{"formula": "rhombohedral C1 Hf2", "sg": "#166", "case": "(10-17)-oriented surface", "xc": "r2SCAN+D4", "workfunction [eV]": 3.50}